DFT results

Ag4GeCS6 [Cm, no. 8], (010) face, slab thickness = 11.8 Å / GGA-PBE / mean distance to the nearest neighbour 2.142 Å / distance between the film's outermost nuclei 9.614 Å / shortest distance between two atoms 1.712 Å
TaMoSe4 [Cm, no. 8], free-standing 2D crystal, 1 monolayer / optB88-vdW / density of states within about 0.2 eV of the Fermi level 0.605 states/eV per atom
alpha-cristobalite-like carbon dioxide [P41212, no. 92], (100) face, slab thickness = 8.2 Å / GGA-PBE / mean distance to the nearest neighbour 1.314 Å / distance between the film's outermost nuclei 9.133 Å / shortest distance between two atoms 1.190 Å
rhombohedral BiI3 [R-3], sheet, 2 layers / PBE+D3(BJ) / cleavage energy 0.2 J/m²
NaPt3B [P6/mmm] / DFT-LDA / density of states within about 0.4 eV of the Fermi level 0.289 states/eV per atom
ordered PdSi0.5Ge0.5 [P21, no. 4] / revPBE (remark: doubtful: it includes the strain energy of another functional's geometry) / formation energy -0.3 eV per atom
PbCdSSe [R3m] / PET-MAD-S 1.6 (machine-learned potential) / volume 29 Å³ per atom
InGaNAs [R3m], (11-20) surface, 7.4 Å film / GGA-PBE / theoretical smallest direct gap 0.454 eV
NbWSe2Te2 [P3m1] / PBE+D3(BJ) / lattice constant a 3.455 Å / lattice constant c 13.11 Å
2H-copper aluminum dioxide [P63/mmc, no. 194], Al-site Sn (Sn_Al), 1 in every 8 substituted / GGA-PBE / lattice constant a 2.945 Å / lattice constant c 11.56 Å / mean distance from the doped site to its 6 nearest neighbours 2.097 Å / change in volume per atom 5.795 %
HfSe [P-6m2, no. 187], (11-20) face, slab thickness = 8.7 Å / rSCAN / work function 3.6 eV
ordered Ge1.5Si1.5C [P3m1, no. 156], Ge-site Sn (Sn_Ge) (next to 1 Ge and 3 Si), 1 in every 12 substituted / SevenNet-l3i5 (machine-learned potential) (remark: doubtful: it relaxed to a cell whose proportions differ from the given one's by over 8%) / substitution energy 0.7 eV